Simulation summary

compound	space group	system	theory	E_a(NH₃(g) dissociative adsorption, RPBE) [eV]	dissociation barrier of adsorbed NH₃ (RPBE) [eV]	transition-state energy E_TS for dissociative adsorption of NH₃ with the RPBE functional [eV]	non-dissociative NH₃ adsorption energy with the RPBE functional [eV]	RPBE dissociative adsorption energy of NH₃ (adjacent fragments) [eV]
BaAl2	Imma	(011) surface	RPBE	0.60	1.01	0.60	-0.41	-0.28
HfTiNi2P2	Pmn21	(120) surface	RPBE	0.00	0.99	-0.08	-1.07	-1.38